Relaxed structures from a DFT study of a Ge vacancy near the interface of HfO2/SiO2 on Si0.75Ge0.25(001) strained to Si

They can include metastable forms and reference structures, such as a clean host or a free molecule. Learned potentials proposed many of the starting structures, and made any amorphous part.

A periodic cell (Ge21H4Hf33O130Si100, charge -3, net moment 1 μB), relaxed in r2SCAN:
288
Lattice="10.8885 0 0 0 10.8885 0 1.0626 -0.3853 38.1647" pbc="T T T"
O 2.9 2.808 0.06
O 8.333 8.178 0.11
Si 9.485 9.328 0.234
Si 4.076 3.934 0.265
Si 1.642 1.833 0.423
Si 7.21 7.043 0.42
Si 2.041 7.206 0.363
Si 7.546 1.856 0.547
Si 4.085 9.572 0.462
Si 9.219 3.612 0.584
Si 5.704 2.817 1.648
Si 0.254 8.227 1.557
Si 8.546 0.093 1.688
Ge 8.31 5.446 1.747
Si 3.057 5.577 1.655
Ge 5.599 8.225 1.672
Ge 2.89 0.257 1.808
Ge 0.181 2.862 1.91
Si 9.815 6.828 2.971
Ge 7.04 9.639 2.997
Si 4.373 6.799 3.131
Si 1.54 9.591 3.054
Si 9.837 1.319 3.213
Si 4.359 1.67 3.249
Si 6.934 4.139 3.153
Ge 1.822 4.197 3.236
Si 5.635 0.055 4.41
Si 8.351 2.707 4.431
Si 0.213 5.514 4.399
Ge 8.366 8.128 4.38
Si 2.918 8.183 4.382
Si 5.428 5.243 4.542
Si 0.346 0.051 4.57
Si 3.618 3.362 5.064
Si 7.002 1.339 5.785
Si 1.787 1.553 5.794
Si 9.752 4.083 5.764
Si 6.912 6.695 5.751
Si 1.564 6.815 5.754
Si 4.275 9.541 5.776
Si 9.767 9.514 5.763
Ge 5.368 2.658 6.898
Ge 2.881 5.178 6.89
Ge 8.353 -0.063 7.144
Si 8.342 5.412 7.119
Si 5.608 8.104 7.127
Si 2.928 0.023 7.168
Si 0.206 2.682 7.151
Ge 11.048 8.094 7.159
Ge 6.849 4.015 8.376
Si 4.23 6.631 8.377
Si 9.717 1.321 8.502
Si 1.512 4.073 8.519
Ge 1.54 9.516 8.517
Si 6.967 9.455 8.527
Si 4.296 1.314 8.558
Si 9.668 6.735 8.556
Ge 8.257 2.64 9.85
Ge 2.924 8.039 9.85
Si 5.653 -0.051 9.91
Si 11.009 -0.053 9.891
Si 2.917 2.732 9.857
Si 5.573 5.386 9.855
Si 11.044 5.387 9.918
Si 8.321 8.116 9.915
Si 1.528 1.334 11.103
Si 9.624 4.036 11.215
Si 6.926 6.742 11.227
Si 4.322 9.447 11.219
Si 4.272 4.05 11.313
Si 1.52 6.74 11.29
Si 9.662 9.482 11.321
Si 6.965 1.275 11.359
Ge 2.918 0.007 12.463
Ge 11 2.591 12.495
Ge 8.276 5.396 12.649
Si 5.62 2.664 12.725
Si 2.938 5.466 12.67
Ge 5.632 8.101 12.708
Si 11.063 8.118 12.652
Si 8.305 -0.086 12.766
Ge 1.517 4 13.845
Si 1.604 9.526 13.871
Si 4.247 1.253 14.028
Si 9.735 1.25 14.045
Si 9.698 6.773 14.029
Si 6.939 4.029 14.143
Si 4.194 6.837 14.174
Ge 6.999 9.444 14.303
Si 2.609 2.436 15.197
Si 10.877 5.144 15.191
Si 0.515 0.117 15.294
Si 8.678 2.902 15.297
Si 3.229 8.711 15.345
Si 5.807 5.694 15.435
Si 5.026 10.352 15.362
Si 8.228 7.76 15.593
O 1.537 1.32 15.734
O 9.779 4.039 15.784
O 7.036 6.683 15.879
H 0.752 5.761 16.298
O 3.052 3.227 16.554
O 8.166 2.13 16.654
O 11.176 10.213 16.728
H 5.268 -0.103 16.771
O 2.47 8.629 16.842
O 5.1 5.365 16.877
O 8.893 7.99 17.095
Si 1.265 9.331 17.698
O 6.487 3.516 18.036
Si 7.859 2.661 18.147
Si 2.596 3.298 18.103
O 1.073 3.902 18.232
O 10.042 5.841 18.159
Si 5.313 4.6 18.273
Si 9.783 7.432 18.339
O 11.209 8.195 18.369
O 2.688 1.824 18.736
O 9.231 3.398 18.652
O 3.829 4.14 18.779
Si 10.509 4.42 18.808
O 1.933 10.212 18.888
O 7.42 1.453 19.107
O 5.938 5.514 19.461
Si 2.088 0.71 19.733
O 9 7.668 19.773
O 0.6 1.26 20.109
O 6.689 10.003 20.112
Si 7.561 0.476 20.375
O 10.734 4.672 20.379
O 9.166 0.209 20.495
Si 6.4 5.143 20.974
O 2.949 0.553 21.079
Si 10.371 0.993 21.218
O 7.847 4.497 21.248
Si 9.226 7.939 21.362
Hf 6.021 8.754 21.469
O 5.302 4.118 21.621
O 6.399 6.621 21.668
O 10.422 8.883 21.679
O 7.167 1.118 21.791
O 3.289 5.714 21.873
O 10 2.377 22.05
Hf 9.747 4.422 22.009
O 4.156 8.196 22.041
O 9.346 6.541 22.238
O 7.894 8.533 22.194
O 2.857 3.12 22.336
O 1.562 7.641 22.327
Si 3.916 4.318 22.399
O 10.919 0.209 22.527
Si 3.03 7.149 22.549
O 5.454 10.213 22.724
Hf 3.169 1.07 23.026
O 11.303 4.755 23.33
Hf 0.697 9.2 23.272
O 2.57 9.921 23.439
Hf 7.605 6.613 23.493
O 5.038 1.944 23.619
Hf 6.638 0.803 23.681
O 1.498 1.777 23.857
O 6.474 5.003 24.003
Hf 10.403 1.503 24.145
O 3.888 4.533 24.065
O 8.862 4.852 24.126
O 8.401 1.987 24.166
O 3.363 7.18 24.221
O 5.893 7.603 24.184
Hf 4.436 9.181 24.26
Hf 1.872 3.728 24.395
O 11.463 7.806 24.814
Hf 10.456 5.996 24.901
O 8.733 7.449 24.945
O 10.62 10.571 24.929
O 3.7 0.359 25.134
O 6.179 10.136 25.066
Hf 7.484 3.59 25.184
Hf 5.049 5.933 25.165
O 10.975 3.045 25.462
O 1.392 5.475 25.647
O 6.559 1.673 25.685
Hf 4.473 2.27 25.694
O 5.59 4.041 26.14
O 2.653 3.017 26.191
Hf 2.152 7.323 26.182
O 3.696 8.799 26.168
O 6.688 6.315 26.499
O 3.769 6.051 26.695
O 8.55 9.801 26.689
O 9.797 6.019 26.78
Hf 6.739 -0.193 26.916
Hf 8.288 7.623 26.932
O 1.417 0.772 27.027
O 1.266 9.124 27.028
Hf 10.485 10.4 26.974
Hf 3.02 10.526 27.024
O 7.988 3.781 27.069
O 9.891 1.44 27.233
Hf 0.917 2.718 27.368
O 4.671 0.903 27.466
O 6.456 8.852 27.723
Hf 6.494 4.946 28.058
O 1.938 6.925 28.244
O 9.972 8.003 28.154
O 7.227 1.168 28.363
O 10.353 3.933 28.388
Hf 8.845 2.513 28.538
O 2.177 3.863 28.547
O 4.867 3.749 28.677
Hf 3.382 5.497 28.685
O 8.024 6.208 28.709
Hf 9.951 5.887 28.902
O 5.229 6.436 29.027
O 2.769 9.756 28.996
Hf 0.846 8.543 29.135
O 10.615 10.353 29.068
Hf 5.549 1.917 29.339
O 0.924 1.896 29.537
O 7.28 3.508 29.564
Hf 5.755 8.377 29.551
O 5.376 10.533 29.828
O 3.695 1.542 30.055
O 11.048 6.986 30.272
O 9.266 1.908 30.436
Hf 2.349 3.021 30.396
O 7.382 8.277 30.523
O 2.918 5.17 30.583
Hf 3.562 10.396 30.673
Hf 10.895 0.524 30.759
O 9.535 4.694 30.928
O 4.378 8.511 31.041
O 0.973 9.399 31.051
O 5.839 2.527 31.398
Hf 7.917 3.274 31.548
O 1.936 0.903 31.798
O 1.056 3.733 31.846
Si 10.572 4.543 32.149
Si 7.718 8.455 32.093
O 7.063 4.961 32.223
O 3.509 3.421 32.256
O 9.182 7.899 32.348
Hf 11.179 7.915 32.313
O 9.878 0.124 32.447
O 2.397 7.251 32.438
O 7.46 9.994 32.495
Si 4.841 2.634 32.693
Hf 2.52 5.224 32.66
O 7.812 1.747 32.793
O 11.236 5.862 32.798
O 6.51 7.627 32.9
O 3.212 9.879 32.862
Si 8.409 0.289 33.104
O 4.264 1.153 33.06
O 4.736 5.988 33.118
Hf 4.067 7.999 33.113
Si 2.752 0.514 33.179
O 9.774 3.628 33.257
Si 6.387 5.975 33.25
O 5.458 3.344 34.024
O 11.195 8.775 34.095
O 1.949 0.805 34.514
O 2.477 5.276 34.618
O 7.223 5.876 34.644
O 8.276 0.111 34.724
Si 10.008 3.473 34.922
O 3.437 7.704 34.968
O 11.538 2.916 35.241
O 8.809 2.544 35.434
O 9.277 7.508 35.385
O 3.508 2.578 35.494
O 9.663 4.955 35.453
Si 10.766 8.195 35.539
Si 1.983 1.986 35.65
Si 5.137 2.836 35.57
Si 8.508 6.102 35.634
Si 2.477 6.544 35.628
O 6.222 1.604 35.694
Si 7.834 1.277 35.76
O 11.842 7.037 35.874
O 5.477 3.843 36.799
O 10.821 9.261 36.785
O 1.894 1.317 37.115
O 2.932 6.043 37.093
O 7.868 6.043 37.114
O 8.189 0.811 37.247
H 10.776 3.615 37.408
H 5.76 9.807 37.417
O 3.988 8.143 38.103

A periodic cell (Ge21H4Hf33O130Si100, charge -2, net moment 2 μB), relaxed in r2SCAN:
288
Lattice="10.8885 0 0 0 10.8885 0 1.0626 -0.3853 38.1647" pbc="T T T"
O 2.843 2.763 0.051
O 8.322 8.106 0.122
Si 9.473 9.256 0.245
Si 4.049 3.854 0.277
Si 4.061 9.371 0.33
Si 1.594 1.759 0.37
Si 1.999 7.032 0.358
Si 7.203 6.97 0.456
Si 7.49 1.819 0.57
Si 9.13 3.589 0.605
Si 0.235 8.118 1.537
Ge 2.823 0.064 1.572
Si 8.511 0.043 1.666
Si 5.652 2.77 1.695
Si 3.078 5.485 1.71
Ge 5.579 8.158 1.676
Ge 0.118 2.787 1.843
Ge 8.221 5.379 1.857
Si 4.244 1.391 3.03
Si 9.813 6.757 3
Si 1.502 9.532 2.982
Ge 7.034 9.583 2.99
Si 9.76 1.306 3.191
Ge 1.708 4.122 3.171
Si 4.363 6.767 3.191
Si 6.771 4.129 3.293
Si 5.622 0.019 4.37
Si 8.31 2.721 4.441
Ge 8.405 8.131 4.381
Si 2.906 8.207 4.358
Si 0.264 -0.023 4.488
Si 0.244 5.479 4.452
Si 3.184 2.793 4.611
Si 5.379 5.365 4.804
Si 1.655 1.4 5.755
Si 6.928 1.381 5.756
Si 9.735 4.09 5.781
Si 1.622 6.828 5.754
Si 6.982 6.791 5.786
Si 4.287 9.54 5.77
Si 9.749 9.518 5.765
Ge 5.321 2.808 6.847
Ge 3.193 5.403 6.903
Ge 8.36 0.027 7.127
Si 0.263 2.745 7.127
Si 8.368 5.458 7.146
Si 2.956 0.036 7.155
Ge 11.08 8.119 7.158
Si 5.679 8.201 7.159
Ge 6.864 4.06 8.384
Si 1.674 4.158 8.408
Si 4.316 1.389 8.514
Si 9.759 1.399 8.488
Si 4.31 6.815 8.489
Si 7.025 9.546 8.544
Ge 1.562 9.559 8.52
Si 9.714 6.77 8.566
Si 2.962 2.798 9.835
Si 5.693 0.043 9.893
Si 11.036 0.011 9.882
Ge 8.312 2.722 9.855
Si 11.151 5.429 9.86
Si 5.634 5.464 9.88
Ge 2.965 8.169 9.921
Si 8.371 8.177 9.916
Si 1.562 1.412 11.086
Si 9.704 4.119 11.191
Si 6.982 6.817 11.244
Si 4.375 9.568 11.247
Si 4.314 4.116 11.308
Si 1.563 6.798 11.287
Si 9.7 9.545 11.323
Si 7.008 1.354 11.352
Ge 2.959 0.116 12.473
Ge 11.04 2.662 12.489
Ge 8.351 5.475 12.641
Si 11.101 8.176 12.649
Si 5.664 2.738 12.722
Si 2.978 5.525 12.669
Ge 5.679 8.181 12.711
Si 8.337 -0.019 12.763
Ge 1.551 4.066 13.848
Si 1.649 9.596 13.846
Si 4.291 1.339 14.045
Si 9.769 1.324 14.036
Si 6.995 4.106 14.12
Si 9.744 6.847 14.05
Si 4.236 6.902 14.163
Ge 7.034 9.52 14.312
Si 2.636 2.5 15.2
Si 10.914 5.207 15.205
Si 0.548 0.178 15.27
Si 8.711 2.973 15.295
Si 3.262 8.77 15.325
Si 5.852 5.755 15.419
Si 5.054 10.419 15.367
Si 8.252 7.833 15.599
O 1.575 1.369 15.738
O 9.815 4.101 15.804
O 7.064 6.752 15.891
H 0.788 5.811 16.323
O 3.059 3.296 16.565
O 8.17 2.208 16.651
O 11.186 10.255 16.694
H 5.287 -0.046 16.781
O 2.479 8.661 16.814
O 5.145 5.385 16.857
O 8.898 8.067 17.116
Si 1.275 9.371 17.655
Si 2.599 3.376 18.104
O 6.481 3.535 18.103
Si 7.872 2.708 18.152
O 1.076 3.973 18.244
O 10.039 5.911 18.183
Si 5.321 4.648 18.266
Si 9.791 7.505 18.347
O 11.221 8.26 18.374
O 9.236 3.459 18.662
O 2.685 1.907 18.757
O 3.831 4.218 18.782
Si 10.509 4.485 18.805
O 1.952 10.267 18.835
O 7.49 1.478 19.114
O 5.937 5.579 19.454
Si 2.063 0.754 19.679
O 9.018 7.748 19.795
O 0.562 1.273 20.061
O 6.668 10.07 20.152
Si 7.538 0.545 20.414
O 10.728 4.718 20.387
O 9.128 0.242 20.636
O 2.919 0.57 21.04
Si 6.383 5.183 20.961
Si 10.394 1.027 21.231
O 7.827 4.528 21.246
Si 9.199 7.985 21.389
Hf 5.999 8.792 21.472
O 5.281 4.154 21.604
O 6.379 6.651 21.679
O 7.068 1.218 21.802
O 3.249 5.753 21.842
O 10.362 8.946 21.779
Hf 9.718 4.459 21.989
O 10.032 2.41 22.076
O 4.147 8.226 22.052
O 9.321 6.572 22.243
O 7.855 8.56 22.218
O 2.849 3.139 22.337
O 1.549 7.691 22.331
Si 3.889 4.36 22.364
O 11.054 0.277 22.512
Si 3.014 7.182 22.547
O 5.408 10.261 22.742
Hf 3.143 1.03 22.949
O 11.287 4.806 23.32
Hf 0.694 9.231 23.305
Hf 7.579 6.628 23.498
O 2.589 9.951 23.458
Hf 6.585 0.846 23.694
O 4.905 1.946 23.74
O 1.59 1.811 23.908
O 3.841 4.591 24.024
O 6.466 5.002 23.995
Hf 10.436 1.536 24.133
O 8.855 4.861 24.124
O 8.41 1.977 24.175
O 3.348 7.203 24.221
O 5.88 7.609 24.214
Hf 1.845 3.822 24.35
Hf 4.441 9.195 24.301
O 11.459 7.826 24.839
Hf 10.425 6.028 24.906
O 10.638 10.6 24.912
O 8.724 7.447 24.956
O 6.218 10.146 25.064
O 3.715 0.328 25.23
Hf 7.497 3.601 25.188
Hf 5.039 5.919 25.162
O 10.997 3.066 25.435
O 1.377 5.478 25.637
O 6.577 1.672 25.708
Hf 4.531 2.188 25.877
O 2.709 3.01 26.079
O 5.583 4.008 26.109
Hf 2.155 7.313 26.191
O 3.715 8.765 26.205
O 6.696 6.272 26.499
O 3.756 6.018 26.683
O 8.598 9.77 26.695
O 9.789 5.996 26.781
Hf 6.805 -0.243 26.932
O 1.456 0.77 27.028
Hf 8.296 7.588 26.957
O 1.281 9.117 27.047
Hf 10.518 10.415 26.972
O 7.993 3.756 27.078
Hf 3.024 10.469 27.084
O 9.924 1.449 27.214
Hf 0.939 2.709 27.339
O 4.704 0.888 27.522
O 6.497 8.816 27.737
Hf 6.509 4.915 28.07
O 1.946 6.903 28.247
O 9.972 7.948 28.191
O 7.267 1.136 28.362
O 10.388 3.914 28.372
O 2.238 3.79 28.495
Hf 8.876 2.494 28.558
O 4.9 3.688 28.647
Hf 3.384 5.467 28.678
O 8.022 6.176 28.722
Hf 9.954 5.853 28.93
O 5.225 6.396 29.023
O 2.77 9.723 29.051
O 10.619 10.332 29.052
Hf 0.832 8.509 29.161
Hf 5.596 1.883 29.379
O 0.92 1.867 29.522
O 7.3 3.472 29.578
Hf 5.763 8.334 29.573
O 5.414 10.494 29.84
O 3.724 1.51 30.057
O 11.068 6.932 30.282
O 9.277 1.877 30.447
Hf 2.353 2.971 30.38
O 2.896 5.113 30.556
O 7.377 8.21 30.551
Hf 3.61 10.367 30.706
Hf 10.898 0.487 30.769
O 9.539 4.665 30.905
O 4.402 8.477 31.067
O 0.905 9.356 31.068
O 5.845 2.509 31.411
Hf 7.926 3.242 31.582
O 1.944 0.852 31.77
O 1.049 3.679 31.829
Si 10.57 4.497 32.132
Si 7.709 8.397 32.124
O 3.5 3.378 32.24
O 7.066 4.928 32.246
Hf 11.163 7.866 32.34
O 2.39 7.209 32.438
O 9.17 7.828 32.368
O 9.877 0.098 32.457
O 7.469 9.943 32.504
Si 4.829 2.599 32.696
Hf 2.511 5.179 32.651
O 7.796 1.693 32.79
O 11.233 5.807 32.792
O 6.496 7.584 32.933
O 3.198 9.833 32.877
O 4.256 1.106 33.03
Si 8.406 0.244 33.117
O 4.718 5.941 33.111
Si 2.739 0.475 33.17
O 9.74 3.581 33.22
Hf 4.044 7.947 33.159
Si 6.369 5.93 33.274
O 5.431 3.315 34.026
O 11.177 8.72 34.114
O 1.91 0.786 34.477
O 2.439 5.189 34.598
O 8.261 0.073 34.736
O 7.175 5.831 34.682
Si 9.965 3.433 34.9
O 3.406 7.59 34.995
O 11.493 2.885 35.219
O 8.76 2.513 35.409
O 9.634 4.92 35.409
O 9.241 7.463 35.4
O 3.473 2.541 35.471
Si 1.942 1.962 35.619
Si 5.102 2.793 35.57
Si 2.429 6.428 35.647
Si 10.739 8.13 35.557
O 6.175 1.549 35.661
Si 8.479 6.053 35.654
Si 7.79 1.245 35.757
O 11.805 6.956 35.871
O 5.449 3.78 36.81
O 10.809 9.194 36.796
O 1.842 1.275 37.068
O 2.829 5.848 37.101
O 7.879 5.954 37.146
O 8.111 0.815 37.258
H 5.766 9.541 37.267
H 10.611 3.665 37.423
O 4.019 7.874 38.005

A periodic cell (Ge21H4Hf33O130Si100), relaxed in r2SCAN:
288
Lattice="10.8885 0 0 0 10.8885 0 1.0626 -0.3853 38.1647" pbc="T T T"
O 2.842 2.78 0.106
O 8.318 8.102 0.169
Si 9.474 9.248 0.23
Si 4.06 3.86 0.271
Si 1.992 7.021 0.348
Si 4.058 9.38 0.335
Si 1.59 1.776 0.372
Si 7.199 6.959 0.452
Si 7.509 1.83 0.578
Si 9.141 3.619 0.676
Si 0.228 8.105 1.524
Ge 2.802 0.069 1.569
Si 8.527 0.044 1.653
Si 5.654 2.777 1.704
Si 3.092 5.482 1.714
Ge 5.59 8.17 1.668
Ge 0.146 2.787 1.894
Ge 8.174 5.39 1.921
Si 4.279 1.348 3.014
Si 9.822 6.744 3.001
Si 1.477 9.54 2.961
Ge 7.06 9.574 2.969
Si 9.744 1.313 3.195
Ge 1.766 4.133 3.222
Si 4.332 6.816 3.174
Si 6.712 4.12 3.353
Si 2.886 8.25 4.343
Si 5.643 -0.022 4.355
Ge 8.426 8.136 4.366
Si 0.237 -0.036 4.472
Si 8.3 2.731 4.454
Si 0.252 5.47 4.46
Si 3.183 2.652 4.651
Si 5.37 5.503 4.843
Si 6.943 1.341 5.726
Si 1.613 6.862 5.721
Si 1.615 1.338 5.79
Si 9.738 4.088 5.781
Si 7.02 6.845 5.824
Si 4.289 9.539 5.769
Si 9.749 9.511 5.769
Ge 5.297 2.699 6.82
Ge 3.259 5.518 6.847
Ge 8.374 0.029 7.14
Si 0.265 2.746 7.123
Si 8.372 5.452 7.143
Si 2.935 -0.01 7.169
Ge 11.076 8.111 7.17
Si 5.703 8.246 7.175
Si 1.736 4.147 8.342
Ge 6.825 4.069 8.336
Si 4.273 1.355 8.521
Si 9.763 1.407 8.491
Si 4.357 6.854 8.499
Ge 1.542 9.54 8.541
Si 9.714 6.761 8.568
Si 7.05 9.565 8.563
Ge 8.285 2.718 9.828
Si 2.965 2.803 9.832
Si 0.304 5.431 9.816
Si 5.704 0.049 9.893
Si 11.028 0.012 9.89
Si 5.638 5.46 9.88
Ge 2.956 8.163 9.925
Si 8.381 8.173 9.923
Si 1.559 1.414 11.079
Si 9.711 4.12 11.144
Si 6.993 6.813 11.242
Si 4.38 9.566 11.238
Si 4.316 4.116 11.307
Si 1.567 6.786 11.284
Si 9.701 9.543 11.328
Si 7.004 1.361 11.353
Ge 2.962 0.118 12.462
Ge 11.024 2.658 12.472
Ge 8.373 5.472 12.627
Si 11.106 8.17 12.642
Si 5.666 2.742 12.723
Si 2.978 5.52 12.669
Ge 5.683 8.178 12.704
Si 8.332 -0.021 12.758
Ge 1.538 4.063 13.83
Si 1.653 9.594 13.828
Si 4.29 1.341 14.039
Si 9.764 1.321 14.025
Si 9.751 6.848 14.046
Si 7.006 4.106 14.11
Si 4.234 6.903 14.156
Ge 7.033 9.52 14.306
Si 2.625 2.501 15.192
Si 10.917 5.206 15.203
Si 0.542 0.167 15.255
Si 8.711 2.964 15.298
Si 3.259 8.772 15.32
Si 5.851 5.753 15.414
Si 5.055 10.42 15.361
Si 8.259 7.836 15.599
O 1.57 1.36 15.702
O 9.816 4.098 15.777
O 7.066 6.756 15.852
H 0.803 5.808 16.309
O 3.035 3.307 16.542
O 8.174 2.193 16.639
O 11.179 10.24 16.664
H 5.3 -0.04 16.769
O 5.145 5.388 16.841
O 2.471 8.661 16.791
O 8.897 8.069 17.103
Si 1.269 9.37 17.648
O 6.47 3.523 18.046
Si 7.864 2.703 18.145
Si 2.585 3.381 18.095
O 1.064 3.981 18.222
O 10.033 5.911 18.155
Si 5.322 4.641 18.256
Si 9.786 7.502 18.348
O 11.218 8.255 18.353
O 9.225 3.467 18.633
O 2.669 1.907 18.727
O 3.826 4.218 18.756
Si 10.499 4.489 18.8
O 1.948 10.275 18.807
O 7.477 1.482 19.108
O 5.95 5.56 19.436
Si 2.053 0.759 19.667
O 9.016 7.749 19.785
O 11.439 1.27 20.044
O 6.658 10.074 20.146
Si 7.528 0.547 20.414
O 10.718 4.723 20.375
O 9.119 0.247 20.626
O 2.915 0.573 21.019
Si 6.383 5.182 20.956
Si 10.387 1.028 21.223
O 7.827 4.525 21.236
Si 9.196 7.989 21.385
Hf 5.994 8.797 21.475
O 5.278 4.155 21.593
O 6.377 6.654 21.662
O 7.058 1.224 21.798
O 3.248 5.756 21.833
O 10.363 8.949 21.763
Hf 9.714 4.461 21.99
O 10.03 2.413 22.065
O 4.144 8.228 22.052
O 9.316 6.575 22.233
O 7.853 8.565 22.211
O 2.849 3.14 22.326
O 1.547 7.693 22.326
Si 3.886 4.363 22.357
O 11.052 0.28 22.502
Si 3.011 7.182 22.543
O 5.395 10.272 22.742
Hf 3.137 1.032 22.933
O 11.287 4.808 23.313
Hf 0.692 9.232 23.297
Hf 7.576 6.63 23.492
O 2.586 9.957 23.452
Hf 6.574 0.851 23.693
O 4.889 1.945 23.745
O 1.592 1.813 23.9
O 3.839 4.594 24.016
O 6.466 5.004 23.992
Hf 10.435 1.539 24.124
O 8.856 4.86 24.114
O 8.406 1.978 24.171
O 3.344 7.204 24.218
O 5.877 7.609 24.206
Hf 1.844 3.826 24.343
Hf 4.437 9.194 24.298
O 11.456 7.826 24.834
Hf 10.423 6.028 24.902
O 10.638 10.605 24.907
O 8.72 7.443 24.953
O 6.219 10.147 25.058
O 3.712 0.326 25.238
Hf 7.499 3.603 25.187
Hf 5.036 5.919 25.158
O 10.997 3.065 25.43
O 1.374 5.476 25.635
O 6.575 1.671 25.706
Hf 4.534 2.189 25.886
O 2.712 3.009 26.07
O 5.581 4.005 26.104
Hf 2.152 7.312 26.185
O 3.712 8.766 26.201
O 6.692 6.271 26.502
O 3.753 6.017 26.681
O 8.604 9.764 26.691
O 9.782 5.991 26.779
Hf 6.821 -0.247 26.924
O 1.457 0.772 27.032
Hf 8.296 7.58 26.953
O 1.279 9.117 27.045
Hf 10.523 10.419 26.965
O 7.989 3.752 27.082
Hf 3.021 10.467 27.084
O 9.923 1.45 27.215
Hf 0.936 2.711 27.331
O 4.688 0.892 27.527
O 6.493 8.823 27.739
Hf 6.505 4.913 28.071
O 1.937 6.896 28.244
O 9.971 7.938 28.193
O 7.26 1.131 28.36
O 10.385 3.91 28.377
O 2.238 3.784 28.495
Hf 8.872 2.491 28.558
O 4.902 3.672 28.641
Hf 3.377 5.468 28.671
O 8.02 6.17 28.726
Hf 9.952 5.852 28.927
O 5.219 6.393 29.026
O 2.772 9.712 29.049
O 10.618 10.328 29.052
Hf 0.83 8.508 29.155
Hf 5.593 1.875 29.384
O 0.918 1.863 29.534
O 7.296 3.464 29.585
Hf 5.764 8.334 29.575
O 5.403 10.487 29.846
O 3.723 1.503 30.076
O 11.063 6.934 30.291
Hf 2.353 2.967 30.379
O 9.268 1.868 30.452
O 2.894 5.113 30.557
O 7.377 8.22 30.561
Hf 3.598 10.359 30.707
Hf 10.893 0.484 30.768
O 9.537 4.654 30.919
O 4.405 8.473 31.081
O 0.916 9.356 31.066
O 5.851 2.493 31.425
Hf 7.925 3.233 31.58
O 1.942 0.849 31.789
O 1.056 3.68 31.838
Si 10.576 4.494 32.137
Si 7.709 8.402 32.133
O 3.506 3.381 32.245
O 7.072 4.917 32.266
Hf 11.161 7.861 32.323
O 2.392 7.209 32.446
O 9.17 7.833 32.385
O 9.883 0.092 32.469
O 7.468 9.944 32.534
Hf 2.515 5.179 32.641
Si 4.83 2.596 32.7
O 7.808 1.701 32.821
O 11.234 5.807 32.798
O 6.5 7.581 32.944
O 3.202 9.834 32.895
Si 8.415 0.246 33.13
O 4.252 1.115 33.071
O 4.721 5.939 33.124
Si 2.739 0.474 33.182
O 9.76 3.578 33.24
Hf 4.049 7.948 33.153
Si 6.371 5.929 33.279
O 5.429 3.316 34.038
O 11.191 8.702 34.12
O 1.916 0.789 34.5
O 2.434 5.179 34.604
O 7.177 5.829 34.697
O 8.279 0.081 34.759
Si 9.976 3.438 34.904
O 3.414 7.588 35.011
O 11.494 2.89 35.269
O 8.772 2.53 35.447
O 9.649 4.921 35.435
O 9.246 7.461 35.434
O 3.48 2.54 35.523
Si 1.945 1.967 35.628
Si 5.108 2.794 35.569
Si 2.437 6.424 35.635
Si 10.751 8.117 35.55
O 6.184 1.557 35.69
Si 8.485 6.046 35.651
Si 7.801 1.259 35.76
O 11.818 6.957 35.915
O 5.455 3.779 36.826
O 10.805 9.189 36.801
O 1.834 1.289 37.096
O 2.848 5.84 37.103
O 7.891 5.935 37.159
O 8.112 0.843 37.281
H 5.765 9.551 37.28
H 10.618 3.769 37.521
O 4.018 7.874 38.05
